First-principles data

cubic boron nitride, S–H defect pair (S_{N}–H_{i}), charge +1, spin 1/2, about Cs symmetry, nucleus: B with 3 N at 1.52 to 1.54 Å and 1 S at 1.78 Å, 2.57 Å from the atom with the most spin
functional: r²SCAN on HSE06 geometries
remark: this charge is never the stable one; in a test radical the isotropic part was over 25% off the all-electron value
isotropic ¹¹B hyperfine coupling a: 18.7 MHz
axial ¹¹B hyperfine coupling b (A∥ = a + 2b): 2.03 MHz